With HSE06 ΔSCF on r2SCAN geometries, we obtain for a titanium–aluminum defect pair (Ti_Hf–Al_Hf) in monoclinic hafnium oxide (#14) (charge -1, atom: Ti with 7 O at 1.89 to 2.32 Å, part of the defect) (remark: such values missed their lab check, which had only other elements) a core-level Ti 2p binding-energy shift (relative to Ti on Hf's site at charge 0) of -0.31 eV.

With rev-vdW-DF2, we obtain for the band of the symmetric Co-C stretch of CH bonded to two C and Co (one mode per cell) at the reacting site after the step CoCp(CO)2 → Co(C5H5)(CO)* + CO* on clean (110) surface of molybdenum (1.1 nm² cell) (remark: not checked against measurements; the product may have lower forms) an infrared intensity (per cell, field normal to the surface) of 0.8 km/mol.